surface Si vacancy on C11b WSi2(103) with Si/W termination, ideal cut | RPBE (remark: the same calculation in r2SCAN missed its lab check on pure metals' adatoms; this ideal face wouldn't be stable in equilibrium; may not be converged with the cell's size) | diffusion activation energy parallel to [010], including the defect formation energy, for the stoichiometric crystal at 300 °C 2.02 eV | effective diffusion barrier across [010], formation energy plus migration barrier, stoichiometric crystal at 300 °C 2.73 eV